First-principles data

At the HISS+SOC level, NSbV<sub>2</sub> (P6<sub>3</sub>/mmc, #194) shows a cell volume per atom of 13.3 Å³ per atom.

At the PET-MAD-S 1.6 (machine-learned potential) level, Si<sub>2</sub>TiZr (Pmn2<sub>1</sub>, #31) shows a shear modulus (VRH average) of 90.73 GPa, a Young's modulus (Voigt–Reuss–Hill average) of 221.4 GPa, a Hill-averaged Poisson ratio of 0.220, a longitudinal sound velocity v<sub>l</sub> (polycrystalline) of 7.124 km/s, a transverse wave speed c<sub>T</sub> in a polycrystalline solid of 4.267 km/s and an elastic Debye temperature θ<sub>D</sub> of 554.8 K.

At the r²SCAN level, InK<sub>2</sub>O<sub>4</sub>Tl (P2/m, #10) shows an a-axis lattice constant of 5.861 angstrom, a lattice parameter b of 3.375 angstrom, a lattice parameter c of 6.408 angstrom, a density ρ of 6.345 g cm⁻³, a mean nearest-neighbor separation of 2.359 angstrom and an interaxial angle β in the conventional cell of 107.7 °.

At the PET-MAD-S 1.6 (machine-learned potential) level, Cu<sub>3</sub>Li (Pmm2, #25) shows a lowest zone-centre optic mode frequency (negative when imaginary) of 93.21 cm-1.